Computed values

According to transition-state theory on rev-vdW-DF2//r²SCAN+rVV10, the reaction [C6H6N]* + HfCpCl3 → Cl* + [C6H6N]Hf(C5H5)Cl2 (HfCpCl3 = trichloro(cyclopentadienyl)hafnium) at a full inhibitor layer of aniline (bound by aniline + OH* → C6H6N* + H2O; 4.2 per nm²), less one molecule per cell, on a-HfO2 with a surface OH coverage of 6.7 per nm² (1.19 nm² surface unit cell, gas-phase pressure of 10 Pa) (remark: not checked against measurements; from a constrained structure, not a true saddle; one patch of a glass that a learned potential made; with estimated vibrations) has a lg(r_net / s⁻¹) per site, competing pathways excluded, T = 150 °C of -5.6, a lg(r_net / s⁻¹) per site, competing pathways excluded, T = 250 °C of -4.9 and a lg(r_net / s⁻¹) per site, competing pathways excluded, T = 350 °C of -4.4. According to transition-state theory on optB88-vdW//r²SCAN+rVV10, the reaction O-H* + Ru(tmm)(CO)3 → O-Ru(CO)3(tmm·H)* (Ru(tmm)(CO)3 = tricarbonyl(trimethylenemethane)ruthenium) at a full inhibitor layer of (dimethylamino)dimethyl(octyl)silane (bound by SiMe2(nOct)(NMe2) + H* → SiC10H23* + C2H7N; 2.8 per nm²) on amorphous SiO2 with 4.1 OH per nm² (1.45 nm² cell, gas at 10 Pa) (remark: not checked against measurements; from a constrained structure, not a true saddle; one patch of a glass that a learned potential made; the final products' energy is unknown; the slab has a lower form; with estimated vibrations) has a lg(r_net / s⁻¹) per site, competing pathways excluded, T = 150 °C of -40.7, a lg(r_net / s⁻¹) per site, competing pathways excluded, T = 250 °C of -33.2 and a lg(r_net / s⁻¹) per site, competing pathways excluded, T = 350 °C of -28.2. At the transition-state theory on optB88-vdW//r²SCAN+rVV10 level, the reaction C9H13O3Si* + H2O → SiPh(OMe)3 + OH* at a full inhibitor layer of trimethoxy(phenyl)silane (bound by SiPh(OMe)3 → SiC9H13O3* + ½ H2; 1.3 per nm²) on bare W(110) (1.48 nm² cell, gas at 10 Pa) (remark: r2SCAN+rVV10 missed its lab check on layers' densities and losses; a higher saddle may lie on the way; crowded by its periodic images; includes a rearrangement of the surface; some of the layer's molecules broke further as it was packed; the loss may only thin the layer) shows a lg(r_net / s⁻¹) per site, competing pathways excluded, T = 150 °C of -13.4, a lg(r_net / s⁻¹) per site, competing pathways excluded, T = 250 °C of -6.6, a lg(r_net / s⁻¹) per site, competing pathways excluded, T = 350 °C of -3.1 and a lg(r_net / s⁻¹) per site, competing pathways excluded, T = 450 °C of -1.3. According to transition-state theory on rev-vdW-DF2//r²SCAN+rVV10, the reaction CCTBA → Co2(CO)6* + C6H10* (CCTBA = dicobalt hexacarbonyl tert-butylacetylene) at a full inhibitor layer of aniline (bound by aniline → C6H6N* + ½ H2; 4.5 per nm²), less one molecule per cell, on bare (100) face of TiN (1.78 nm² surface unit cell, gas-phase pressure of 10 Pa) (remark: not checked against measurements; from a constrained structure, not a true saddle; its electronic state is in doubt; the final products' energy is unknown; the inhibitors move aside, over an unknown barrier; with estimated vibrations) has a lg(r_net / s⁻¹) per site, competing pathways excluded, T = 150 °C of -61.2, a lg(r_net / s⁻¹) per site, competing pathways excluded, T = 250 °C of -50.0 and a lg(r_net / s⁻¹) per site, competing pathways excluded, T = 350 °C of -42.3.